First-principles data

Calculations on AlGa₅PAs₅ in P3m1, no. 156 with DFT-PBEsol yield a calculated smallest direct gap of 0.649 eV. Calculations on Sc7InN8 in P4/mmm with DFT (r2SCAN) yield a calculated smallest direct gap of 0.464 eV. Calculations on Pb₄SSe₃ in Pmmm, no. 47 with DFT (r2SCAN) yield a calculated smallest direct gap of 0.594 eV. Calculations on InHCl in I4/mmm, no. 139 (P = 2 GPa) with HISS yield a calculated smallest direct gap of 3.534 eV.